According to rev-vdW-DF2, Ca2PtAu [Amm2] has a formation energy of -0.9 eV per atom.
According to HSE06, LiPbSb [F-43m] has a formation energy of -0.2 eV per atom.
At the PET-OMat-S (machine-learned potential) level, CaCdZn5Se7 (calcium cadmium zinc selenide) [R3m] shows a formation energy of -0.8 eV per atom.
At the r2SCAN level, the Ru-Co-Ni compound Ru4CoNi5 [P2/m] (remark: doubtful) shows a formation energy of 0.1 eV per atom.
According to PBEsol, Li3Sb (lithium antimonide) [Fm-3m] has a formation energy of -0.7 eV per atom.
At the r2SCAN+SOC level, Fr4ZnSb2 [R-3m] shows a formation energy of -0.5 eV per atom.
At the SevenNet-l3i5 (machine-learned potential) level, MnRb2GeS4 [I-42m] shows a formation energy of -0.8 eV per atom.
At the AM05 level, the Au-Li-Ag compound Au6LiAg [Cmmm] (remark: doubtful: it includes the strain energy of another functional's geometry) shows a formation energy of -0.2 eV per atom.
At the PET-OMat-S (machine-learned potential) level, Ti3Ta2CN4 [P-6m2] shows a formation energy of -1.2 eV per atom.
According to PET-OMat-S+D3(BJ) (machine-learned potential), NaHg2AlS4 (sodium mercury aluminum sulfide) [I-42m] has a formation energy of -0.7 eV per atom.
At the HSE06 level, high-pressure orthorhombic FeP4 shows a formation energy of -0.3 eV per atom.
At the r2SCAN level, GaAlO3 [R3c] shows a formation energy of -2.7 eV per atom.
At the WC level, KNaHgTe2 (potassium sodium mercury telluride) [I-4m2] shows a formation energy of -0.7 eV per atom.
At the RPA@r2SCAN level, the Ta-V-W-Ru compound TaVWRu [P4mm] shows a formation energy of -0.2 eV per atom.
According to HSE06, chalcopyrite AlAgS2 [I-42d] has a formation energy of -0.9 eV per atom.
At the PBEsol level, ordered Sn3.5Ge1.5Pb [P3m1] shows a formation energy of 0.1 eV per atom.